Simulation summary

* BiReO4(OH)2 [P1]: HSE06 computed smallest direct band-gap energy E_g,dir 3.48 eV, computed band gap including spin-orbit coupling 3.12 eV, computed smallest same-k valence-to-conduction gap with SOC 3.14 eV
* Cs₂NaGaP₂ [#72]: HSE06 computed smallest direct band-gap energy E_g,dir 2.21 eV, computed band gap including spin-orbit coupling 2.15 eV
* calcium bromide chloride (CaBrCl) [#11]: r²SCAN+rVV10 computed smallest direct band-gap energy E_g,dir 5.12 eV
* Tl2GeCl4F2 [C2/m]: HSE06 computed smallest direct band-gap energy E_g,dir 4.59 eV, computed band gap including spin-orbit coupling 4.07 eV, computed smallest same-k valence-to-conduction gap with SOC 4.54 eV
* K2CaCdSb2 [P-4m2]: HSE06 computed smallest direct band-gap energy E_g,dir 1.37 eV, computed band gap including spin-orbit coupling 1.19 eV, computed smallest same-k valence-to-conduction gap with SOC 1.19 eV
* Li3NpS3 [R-3]: r²SCAN computed smallest direct band-gap energy E_g,dir 1.53 eV, computed band gap including spin-orbit coupling 1.23 eV
* Ac₂FeIrO₈ [#2]: HSE06 computed smallest direct band-gap energy E_g,dir 1.40 eV
* Sr₃Th₃PuN₈ [#166]: r²SCAN computed smallest direct band-gap energy E_g,dir 0.86 eV, computed band gap including spin-orbit coupling 0.64 eV
* IrPSe [#61]: r²SCAN computed smallest direct band-gap energy E_g,dir 1.77 eV, computed band gap including spin-orbit coupling 1.70 eV
* LiGdCl₄ [#88]: HSE06 computed smallest direct band-gap energy E_g,dir 5.80 eV
* Rb₂GeBr₄ [#139]: r²SCAN+rVV10 computed smallest direct band-gap energy E_g,dir 1.19 eV
* Rb2VCl3F [Immm]: HSE06 computed smallest direct band-gap energy E_g,dir 4.04 eV
* Ac₃NpO₇ [#63]: r²SCAN+U computed smallest direct band-gap energy E_g,dir 1.75 eV, computed band gap including spin-orbit coupling 1.64 eV
* Na₂MnV₂S₆ [#12]: HSE06 computed smallest direct band-gap energy E_g,dir 0.30 eV
* Ca5NpN5 [C2/m]: HSE06 computed smallest direct band-gap energy E_g,dir 1.82 eV
* C₇H₈ClNOZn [#19]: HSE06 computed smallest direct band-gap energy E_g,dir 4.74 eV, computed band gap including spin-orbit coupling 4.55 eV
* K7O2I2Br [I4/mmm]: HSE06 computed smallest direct band-gap energy E_g,dir 2.40 eV, computed band gap including spin-orbit coupling 2.39 eV, computed smallest same-k valence-to-conduction gap with SOC 2.39 eV
* C₁₅H₁₇NO₂S [#2]: HSE06 computed smallest direct band-gap energy E_g,dir 4.49 eV, computed band gap including spin-orbit coupling 4.48 eV
* Rb₄H₄Te₂O₁₀·10H₂O [#2]: HSE06 computed smallest direct band-gap energy E_g,dir 5.21 eV, computed band gap including spin-orbit coupling 5.20 eV, computed smallest same-k valence-to-conduction gap with SOC 5.22 eV
* Ag₃In₂(PO₄)₃ [#15]: HSE06 computed smallest direct band-gap energy E_g,dir 3.04 eV, computed band gap including spin-orbit coupling 2.95 eV
* La2Ti3O9 [P63/m]: HSE06 computed smallest direct band-gap energy E_g,dir 5.66 eV, computed band gap including spin-orbit coupling 5.55 eV
* copper strontium tin selenide (SrCu₂SnSe₄) [#23]: r²SCAN+rVV10 computed smallest direct band-gap energy E_g,dir 0.38 eV, computed band gap including spin-orbit coupling 0.39 eV
* NaBiMnCl₆ [#163]: HSE06 computed smallest direct band-gap energy E_g,dir 4.70 eV, computed band gap including spin-orbit coupling 3.79 eV
* Ra₂ReF₈ [#12]: HSE06 computed smallest direct band-gap energy E_g,dir 5.11 eV
* CsNd₂CuSe₄ [#63]: r²SCAN+rVV10 (remark: 4f levels left out) computed smallest direct band-gap energy E_g,dir 1.05 eV
* MgNi(TeO₃)₂ [#15]: HSE06 computed smallest direct band-gap energy E_g,dir 3.90 eV, computed band gap including spin-orbit coupling 3.79 eV
* Ag2CoMnCl6 [R3]: HSE06 computed smallest direct band-gap energy E_g,dir 3.71 eV
* CsPdP2O7 [C2]: HSE06 computed smallest direct band-gap energy E_g,dir 2.48 eV
* Rb₇O₂I₃ [#65]: r²SCAN+rVV10 computed smallest direct band-gap energy E_g,dir 1.14 eV, computed band gap including spin-orbit coupling 1.14 eV
* Ni₂MnBr₆ [#12]: HSE06 computed smallest direct band-gap energy E_g,dir 3.07 eV
* TmMoO4Br [P-1]: r²SCAN (remark: 4f levels left out) computed smallest direct band-gap energy E_g,dir 2.49 eV
* CuGaZrSe₃ [#63]: HSE06 computed smallest direct band-gap energy E_g,dir 0.96 eV, computed band gap including spin-orbit coupling 0.92 eV